Simulation summary

[r2SCAN+D3(BJ)] MgAs4Se8 in C2/m: mean first-shell distance at the Se site = 2.575 Å
[r2SCAN+D3(BJ)] In5BiSe9 in Cm, no. 8: mean first-shell distance at the Se site = 2.835 Å
[r2SCAN] Sr3MoSe6 in P2_1/c, no. 14: mean first-shell distance at the Se site = 2.540 Å
[rev-vdW-DF2] ordered Zn0.5Hg0.5Se in P2_1/m, no. 11: mean first-shell distance at the Se site = 2.576 Å
[rVV10] C4H8N12Se6 in P2_1/c, no. 14: mean first-shell distance at the Se site = 1.927 Å
[r2SCAN] Mg2Cd3ZnSe6 in P2/m: mean first-shell distance at the Se site = 2.779 Å
[r2SCAN] Y6IrSe12 in R-3, no. 148 (remark: doubtful: the result may have an error that comes from the set-up or the analysis): mean first-shell distance at the Se site = 2.816 Å
[r2SCAN+D3(BJ)] BiTaSe4 in C2/m, on the lattice of BiTaS4 (remark: doubtful: the result may have an error that comes from the set-up or the analysis): mean first-shell distance at the Se site = 2.638 Å
[r2SCAN+D3(BJ)] AuPSe2 in Pm, no. 6: mean first-shell distance at the Se site = 2.267 Å
[r2SCAN+D3(BJ)] ordered Hf0.5Zr0.5Se3 in Pm, no. 6: mean first-shell distance at the Se site = 2.647 Å
[r2SCAN] Ag4SiCSe6 in Pm: mean first-shell distance at the Se site = 2.125 Å
[r2SCAN+D3(BJ)] N2Se3O in Cc: mean first-shell distance at the Se site = 1.748 Å
[HSE06+D3] C8H10Se4 in P2_1, no. 4: mean first-shell distance at the Se site = 1.912 Å
[r2SCAN] W2AlInSe8 in Cm: mean first-shell distance at the Se site = 2.597 Å
[HSE06+D3] C3H5ClN2Se in P2_1/c, no. 14: mean first-shell distance at the Se site = 1.478 Å
[HSE06] Ge2Bi2Se5 in Cm, no. 8: mean first-shell distance at the Se site = 2.926 Å